Simulation summary

When cleavage of SiH4* into SiH3* + H* on a NbSi2(10-12) slab terminated by Si and pre-covered by 7.8 CH3 per nm² (supercell area of 1.53 nm²) is calculated with r2SCAN+rVV10//rev-vdW-DF2 (remark: the same calculation in rev-vdW-DF2 missed its lab check on clean surfaces' barriers; the surface itself rearranges; the layer rearranges into a higher form than its reference, and a lower one may exist; may include a further rebuilding of the surface), the transition-state energy relative to the adsorbed reactant is 0.04 eV, the reverse Ea relative to isolated adsorbed products is 0.73 eV and the change in apparent activation energy relative to the clean surface, both measured from the gas phase is 0.63 eV.
When the reaction Ni(iPr-dad)2* → Ni(iPr-dad)* + iPr-dad* on Ni/Si-terminated NiSi(111) precovered with 3.9 Cl per nm² (1.54 nm² cell, iPr-dad: 1,4-diisopropyl-1,4-diazabutadiene) is calculated with rev-vdW-DF2 (remark: this method missed its lab check on clean surfaces' barriers; includes a transfer of charge that depends on the cell, and is probably overstated; the search may have missed a lower arrangement of the layer), the transition-state energy relative to the adsorbed reactant is 1.82 eV.
When the reaction Al(N(CH3)2)3* → Al(N(CH3)2)2* + N(CH3)2* on Al-terminated RuAl(100) precovered with 1.9 tmm per nm² (1.61 nm² cell, tmm: trimethylenemethane) is calculated with optB88-vdW//rev-vdW-DF2 (remark: the same calculation in rev-vdW-DF2 missed its lab check on clean surfaces' barriers), the transition-state energy relative to the adsorbed reactant is 0.69 eV, the transition-state energy relative to the gas-phase reactant is -1.76 eV and the change in apparent activation energy relative to the clean surface, both measured from the gas phase is 0.51 eV.
We ran RPBE//rev-vdW-DF2 on the splitting of adsorbed AlH(CH3)2 into adsorbed Al(CH3)2 and one hydrogen adatom on the Al-terminated (001) face of theta-phase CuAl2 precovered with iodine at an areal density of 6.8 atoms/nm² (supercell area of 1.46 nm²) (remark: the surface itself rearranges; an adsorbed state may be short-lived; the layer rearranges into a higher form than its reference, and a lower one may exist) and found that its transition-state energy relative to the adsorbed reactant is 0.63 eV.
We ran optB88-vdW//rev-vdW-DF2 on the reaction Rh(acac)(cod)* → Rh(CH3C(O)CHC(CH2)O)(cod)* + H* on Rh(111) precovered with 7.6 O per nm² (1.57 nm² cell, acac: acetylacetonate, cod: 1,5-cyclooctadiene) (remark: the same calculation in rev-vdW-DF2 missed its lab check on clean surfaces' barriers; the layer rearranges into a higher form than its reference, and a lower one may exist; the layer has a lower arrangement that the search missed; the search may have missed a lower arrangement of the layer) and found that its transition-state energy relative to the adsorbed reactant is 1.08 eV.
We ran rev-vdW-DF2 on the reaction Ti(CH3)2Cp2* → Ti(CH2)(CH3)Cp2* + H* on Si/Ti-terminated Ti5Si3(0001) (remark: this method missed its lab check; the program warned about an electronic state; only an estimate, as no saddle converged) and found that its transition-state energy relative to the adsorbed reactant is 0.57 eV and its transition-state energy relative to the gas-phase reactant is -1.25 eV.
We ran optB88-vdW//rev-vdW-DF2 on the reaction Co(CO)3(NO)* → Co(CO)3* + NO* on Co/Si-terminated CoSi2(110) (remark: the same calculation in rev-vdW-DF2 missed its lab check; a bond is so stretched that an adsorbate may be little more than its pieces; a ligand is bound by another atom than usual; the saddle has no imaginary mode on a rigid slab; it probably has a faster way to split; the top lies below the separated reactants or products) and found that its transition-state energy relative to the adsorbed reactant is -0.01 eV.
When the dissociation of adsorbed SiHBr3 into adsorbed SiHBr2 and Br on Si/Ti-terminated C54 TiSi2(131) (a < b < c setting) is calculated with rev-vdW-DF2 (remark: this method missed its lab check; it probably has a faster way to split; further bonds break past the saddle), the transition-state energy relative to the adsorbed reactant is 0.03 eV and the transition-state energy relative to the gas-phase reactant is -1.20 eV.
When CHOH* → COH* + H* on Hf/N-terminated HfN(100) is calculated with rev-vdW-DF2 (remark: this method missed its lab check), the transition-state energy relative to the adsorbed reactant is 1.13 eV.
We ran rev-vdW-DF2 on *SiH3SiH decomposition to *SiH3 + *SiH over the Si-terminated (021) facet of ZrSi2 (lattice constants c < a < b) (remark: this method missed its lab check; a bond is so stretched that an adsorbate may be little more than its pieces; the barrier may be far too high, as the path may not begin at the reactant's lowest pose; the path may not begin at the reactant's pose) and found that its transition-state energy relative to the adsorbed reactant is 0.54 eV.
We ran RPBE//rev-vdW-DF2 on the reaction Ru(C2H5)Cp(CO)2* → Ru(C2H5)Cp(CO)* + CO* on Ru(0001) precovered with 10.1 O per nm² (1.59 nm² cell) (remark: the reactant is unbound in this method, so this means little) and found that its transition-state energy relative to the adsorbed reactant is 0.15 eV.
When the surface reaction CH3C(CH3)O_ads → CH3C(CH2)O_ads + H_ads on single-crystal W(110) is calculated with RPBE//rev-vdW-DF2, the transition-state energy relative to the adsorbed reactant is 0.54 eV and the transition-state energy relative to the gas-phase reactant is -0.20 eV.
When the reaction Al(C2H5)3* → Al(C2H5)2* + C2H5* on Al-terminated Al3Ta(110) precovered with 2.9 N(CH3)2 per nm² (1.4 nm² cell) is calculated with rev-vdW-DF2 (remark: this method missed its lab check on clean surfaces' barriers; it may split as it lands; the layer rearranges into a higher form than its reference, and a lower one may exist), the transition-state energy relative to the adsorbed reactant is 0.17 eV.
When the surface reaction CH3CH2I* → CH2CH2I* + H* on the (111) face of iridium at an initial methylcyclopentadienyl (MeCp) coverage of 1.9 nm⁻² (supercell area of 1.61 nm²) is calculated with r2SCAN+rVV10//rev-vdW-DF2 (remark: the same calculation in rev-vdW-DF2 missed its lab check on clean surfaces' barriers; further bonds break past the saddle), the transition-state energy relative to the adsorbed reactant is 0.38 eV and the reverse Ea relative to isolated adsorbed products is 0.53 eV.
When the reaction Si3H8* → SiH3SiH2SiH2* + H* on Si-terminated MnP-type RhSi(011) (axes b < a < c) precovered with 12.6 Si per nm² (1.58 nm² cell) is calculated with RPBE//rev-vdW-DF2 (remark: the search may have missed a lower arrangement of the layer; the reactant is unbound in this method, so this means little), the transition-state energy relative to the adsorbed reactant is 0.38 eV.
When scission of SiH3CH3* into CH3* and SiH3* on Si-terminated MoSi2 (112) in its tetragonal form, precovered with 16.9 F atoms per nm² (supercell area of 1.24 nm²) is calculated with RPBE//rev-vdW-DF2 (remark: the surface itself rearranges; the layer has a lower arrangement that the search missed; the layer rearranges into a higher form than its reference, and a lower one may exist; may include a further rebuilding of the surface; the reactant is unbound in this method, so this means little), the transition-state energy relative to the adsorbed reactant is 4.45 eV.
When the reaction Mo(C6H6)* → Mo* + C6H6* on Si-terminated Mo5Si3(110) is calculated with rev-vdW-DF2 (remark: this method missed its lab check; only an estimate, as no saddle converged), the transition-state energy relative to the adsorbed reactant is 2.54 eV.
We ran optB88-vdW//rev-vdW-DF2 on the reaction MoCp(CO)2(NO)* → MoCp(CO)2* + NO* on Mo(321) precovered with 10.8 O per nm² (supercell area of 1.67 nm²) (remark: the same calculation in rev-vdW-DF2 missed its lab check on clean surfaces' barriers) and found that its transition-state energy relative to the adsorbed reactant is 0.77 eV and its transition-state energy relative to the gas-phase reactant is -2.22 eV.
We ran r2SCAN+rVV10//rev-vdW-DF2 on the reaction Si(CH3)3(OCH(CH2N(CH3)2)(CH3))* → Si(CH3)2(OCH(CH2N(CH3)2)(CH3))* + CH3* on Ni(111) (remark: the same calculation in rev-vdW-DF2 missed its lab check) and found that its transition-state energy relative to the adsorbed reactant is 1.82 eV and its transition-state energy relative to the gas-phase reactant is 0.06 eV.
When H2O* → OH* + H* on the Al-terminated NiAl(100) surface is calculated with rev-vdW-DF2 (remark: this method missed its lab check), the transition-state energy relative to the adsorbed reactant is 0.27 eV and the transition-state energy relative to the gas-phase reactant is -0.60 eV.
When the reaction Pt(CH3)2(cod)* → Pt(cyclo[CH2CH2CHCHCH2CHCHCH])(CH3)2* + H* on Pt(111) (cod: 1,5-cyclooctadiene) is calculated with r2SCAN+rVV10//rev-vdW-DF2 (remark: the same calculation in rev-vdW-DF2 missed its lab check; it probably has a faster way to split), the transition-state energy relative to the adsorbed reactant is 0.50 eV and the transition-state energy relative to the gas-phase reactant is -2.17 eV.
We ran r2SCAN+rVV10//rev-vdW-DF2 on the reaction Co(acac)2* → Co(acac)* + acac* on Al/Co-terminated CoAl(110) (acac: acetylacetonate) (remark: the same calculation in rev-vdW-DF2 missed its lab check; the energy of spin polarization is rev-vdW-DF2's; the program warned about an electronic state; may be bound too weakly, as this method favours another spin; the slab's lower magnetic state isn't used) and found that its transition-state energy relative to the adsorbed reactant is 1.67 eV.
When the reaction Ta(NH2)Cp(CO)2* → TaCp(CO)2* + NH2* on N-terminated ε-TaN(10-11) is calculated with optB88-vdW//rev-vdW-DF2 (remark: the same calculation in rev-vdW-DF2 missed its lab check; further bonds break past the saddle), the transition-state energy relative to the adsorbed reactant is 0.48 eV.
We ran r2SCAN+rVV10//rev-vdW-DF2 on the elementary step Cu(CH3CH(CH3)NC(CH2)NCH(CH3)CH3)* -> Cu* + CH3CH(CH3)NC(CH2)NCH(CH3)CH3* over Al/Cu-terminated η2-CuAl(001), axis setting b < c < a (remark: the same calculation in rev-vdW-DF2 missed its lab check) and found that its transition-state energy relative to the adsorbed reactant is 1.09 eV.
When the reaction SiHI2* → SiI2* + H* on Si-terminated Mo3Si(110) precovered with 14.8 N per nm² (1.35 nm² cell) is calculated with rev-vdW-DF2 (remark: this method missed its lab check on clean surfaces' barriers; the surface itself rearranges; the layer rearranges into a lower form than its reference; the layer has a lower arrangement that the search missed; counts from the reactant's rearranged layer; the top may be too high, as its layer is in a higher form than the reactant's; may include a further rebuilding of the surface), the transition-state energy relative to the adsorbed reactant is 0.53 eV.
When the reaction Al(CH3)2(Cp)* → Al(CH3)2* + (Cp)* on Al/Ir-terminated IrAl(110) is calculated with optB88-vdW//rev-vdW-DF2 (remark: the same calculation in rev-vdW-DF2 missed its lab check; an adsorbate's ring lies on the surface, and has nearly left its metal), the transition-state energy relative to the adsorbed reactant is 0.49 eV.
We ran RPBE//rev-vdW-DF2 on the reaction AlCpI* → AlI* + (Cp)* on Al-terminated D023-ZrAl3(110) and found that its transition-state energy relative to the adsorbed reactant is 0.31 eV.
When the reaction IrCl(CO)3* → IrCl(CO)2* + CO* on Si-terminated IrSi(011) (axes b < a < c) precovered with 10.2 H per nm² (1.57 nm² cell) is calculated with RPBE//rev-vdW-DF2 (remark: the layer rearranges into a higher form than its reference, and a lower one may exist), the transition-state energy relative to the adsorbed reactant is 0.00 eV, the transition-state energy relative to the gas-phase reactant is -0.49 eV and the change in apparent activation energy relative to the clean surface, both measured from the gas phase is 1.07 eV.
When the reaction CH2CHCHCH2* → CH2CHCHCH* + H* on Al-terminated Ni2Al3(10-11) is calculated with optB88-vdW//rev-vdW-DF2 (remark: the same calculation in rev-vdW-DF2 missed its lab check), the transition-state energy relative to the adsorbed reactant is 1.82 eV and the transition-state energy relative to the gas-phase reactant is -0.79 eV.
When the reaction Pt(CH3)3(Cp)* → Pt(CH3)3* + (Cp)* on Si-terminated PtSi(011) (axes b < a < c) precovered with 15.8 Si per nm² (supercell area of 1.58 nm²) is calculated with optB88-vdW//rev-vdW-DF2 (remark: the same calculation in rev-vdW-DF2 missed its lab check on clean surfaces' barriers; the search may have missed a lower arrangement of the layer; DFT didn't follow the whole path), the transition-state energy relative to the adsorbed reactant is 0.36 eV and the transition-state energy relative to the gas-phase reactant is -0.42 eV.